formula	symmetry	functional	remark	ΔE_f [eV atom⁻¹]
Ti₉Al₃CN₂	P3̄m1, #164	LDA	doubtful: it includes the strain energy of another functional's geometry	-0.97